Computed values

Calculations on oxygen transfer to the surface (WOF4* → WF4* + O*) on tetragonal WSi2(112) with Si termination and an initial Si adatom density of 14.5 nm⁻² (1.24 nm² of surface per periodic cell) with r2SCAN+rVV10//rev-vdW-DF2 (remark: the same calculation in rev-vdW-DF2 missed its lab check on clean surfaces' barriers; the search may have missed a lower arrangement of the layer; only an estimate, as no saddle converged) yield an E_TS relative to the gas-phase reactant of -0.49 eV.

Calculations on the reaction Al(CH3CH(CH2)CH3)3* → Al(CH3CH(CH2)CH3)2* + CH3CH(CH2)CH3* on Al/Sc-terminated Al3Sc(111) precovered with 2.5 CH3CH(CH2)CH3 per nm² (2.03 nm² of surface per periodic cell) with r2SCAN+rVV10//rev-vdW-DF2 (remark: the same calculation in rev-vdW-DF2 missed its lab check on clean surfaces' barriers; any barrier to entering the layer is left out) yield an E_TS relative to the gas-phase reactant of -0.97 eV.

Calculations on the elementary step HCOOH* ⟶ COOH* + H* on a Rh(211) surface precovered with hexafluoroacetylacetonate at 1.7 nm⁻² (1.78 nm² cell, hfac: hexafluoroacetylacetonate) with optB88-vdW//rev-vdW-DF2 (remark: the same calculation in rev-vdW-DF2 missed its lab check on clean surfaces' barriers; the layer has a lower arrangement that the search missed; the search may have missed a lower arrangement of the layer; any barrier to entering the layer is left out; the saddle is mainly another motion than the bond's breaking) yield an E_TS relative to the gas-phase reactant of -0.70 eV.

With RPBE//rev-vdW-DF2, we obtain for the reaction SiH3N(CH3)2* → SiH2N(CH3)2* + H* on Co/Si-terminated CoSi(100) precovered with 20.5 Co per nm² (1.17 nm² cell) (remark: a reactant or product has no intact minimum) an E_TS relative to the gas-phase reactant of -0.90 eV and a transition-state destabilisation relative to the clean surface, both energies referenced to the gas (positive = less stable) of -0.18 eV.

Calculations on the reaction CH3CH(CH3)OH* → CH3C(CH3)OH* + H* on Mo(110) precovered with 10.7 O per nm² (1.12 nm² cell) with r2SCAN+rVV10//rev-vdW-DF2 (remark: the same calculation in rev-vdW-DF2 missed its lab check on clean surfaces' barriers; the layer has a lower arrangement that the search missed; any barrier to entering the layer is left out) yield an E_TS relative to the gas-phase reactant of -0.09 eV.

Calculations on the reaction Ru(cod)(CO)3* → Ru(cyclo[CCH2CH2CHCHCH2CH2CH])(CO)3* + H* on Ru(0001) precovered with 7.5 NH per nm² (1.59 nm² cell, cod: 1,5-cyclooctadiene) with optB88-vdW//rev-vdW-DF2 (remark: the same calculation in rev-vdW-DF2 missed its lab check on clean surfaces' barriers; the layer has a lower arrangement that the search missed; the barrier may be too high, as the path starts above the reactants' lowest state; the saddle has no imaginary mode on a rigid slab) yield an E_TS relative to the gas-phase reactant of -1.81 eV and a transition-state destabilisation relative to the clean surface, both energies referenced to the gas (positive = less stable) of 1.62 eV.

With RPBE//rev-vdW-DF2, we obtain for the reaction Ir(EtCp)(chd)* → Ir(cyclo[CH2CHCHCHCHCH])(EtCp)* + H* on Ir(111) precovered with 1.2 (EtCp) per nm² (1.61 nm² cell, chd: 1,3-cyclohexadiene) (remark: any barrier to entering the layer is left out) an E_TS relative to the gas-phase reactant of 1.25 eV.

With RPBE//rev-vdW-DF2, we obtain for the reaction Ni(EtCp)2* → Ni(cyclo[C(CHCH3)CHCHCHCH])(EtCp)* + H* on Al/Ni-terminated NiAl(110) precovered with 7.3 CH3 per nm² (1.64 nm² cell) an E_TS relative to the gas-phase reactant of 2.42 eV and a transition-state destabilisation relative to the clean surface, both energies referenced to the gas (positive = less stable) of 1.03 eV.

With RPBE//rev-vdW-DF2, we obtain for the reaction Ru(acac)2(CO)2* → Ru(acac)(CO)2* + acac* on Al-terminated RuAl(100) precovered with 11.2 H per nm² (1.61 nm² cell, acac: acetylacetonate) (remark: any barrier to entering the layer is left out; the saddle is mainly another motion than the bond's breaking) an E_TS relative to the gas-phase reactant of -1.77 eV.

Calculations on the reaction Si2H6* → SiH3SiH2* + H* on Si-terminated CoSi2(111) precovered with 9.9 Cl per nm² (1.12 nm² cell) with rev-vdW-DF2 (remark: this method missed its lab check on clean surfaces' barriers; the layer has a lower arrangement that the search missed; the surface itself rearranges; the layer rearranges into a higher form than its reference, and a lower one may exist; may include a further rebuilding of the surface; a lower path may have been missed) yield an E_TS relative to the gas-phase reactant of 1.55 eV.

With r2SCAN+rVV10//rev-vdW-DF2, we obtain for the reaction RuCl2(CO)3* → RuCl(CO)3* + Cl* on Ru/Si-terminated CsCl-type RuSi(110) with 3.1 N(CH3)2 per nm² preadsorbed (0.97 nm² of surface per periodic cell) (remark: the same calculation in rev-vdW-DF2 missed its lab check on clean surfaces' barriers; the barrier may be too high, as the path starts above the reactants' lowest state; the surface itself rearranges) an E_TS relative to the gas-phase reactant of -2.15 eV and a transition-state destabilisation relative to the clean surface, both energies referenced to the gas (positive = less stable) of 0.95 eV.

With RPBE//rev-vdW-DF2, we obtain for the Si2H6* → 2 SiH3* step on MoSi2(112) (tetragonal, Si-terminated) at an F precoverage of 16.9 atoms per nm² (1.24 nm² of surface per periodic cell) (remark: the layer has a lower arrangement that the search missed; the surface itself rearranges; the layer rearranges into a higher form than its reference, and a lower one may exist; may include a further rebuilding of the surface; only an estimate, as no saddle converged) an E_TS relative to the gas-phase reactant of 4.29 eV.